First-principles data

Calculations on Fe2CoPd in I4/mmm (keeping the Fe2CoNi lattice) with WC yield a net magnetization of 1.55 μB per atom.
With HSE06 hybrid DFT, we obtain for FeCo3Pd in P1 (ordered, space group P1) a net magnetization of 1.85 μB per atom.
With BEEF-vdW, we obtain for Y2FeO4 in I4/mmm (at 2 GPa) a net magnetization of 0.36 μB per atom.
With mTASK, we obtain for CsMnF6 in R-3m a net magnetization of 0.25 μB per atom.
With AM05, we obtain for Mn2IrCo2PtAl2 in P-4m2 a net magnetization of 1.13 μB per atom.
With r2SCAN meta-GGA, we obtain for Mn2Ni2PdCu in I4mm a net magnetization of 1.58 μB per atom.
With LDA+SOC, we obtain for Mn2FePtPd2 in P4mm (remark: not the ground state) a net magnetization of 1.91 μB per atom.
With GGA-PBEsol, we obtain for AlCoNiCu in Pmmm a net magnetization of 0.18 μB per atom.